orthorhombic Rb2KNaPb4 [#63]
functional: r²SCAN
average volume of rubidium atoms by Bader partitioning: 34.3 Å3
average volume of potassium atoms by Bader partitioning: 29.0 Å3
average volume of sodium atoms by Bader partitioning: 11.9 Å3
average volume of lead atoms by Bader partitioning: 55.2 Å3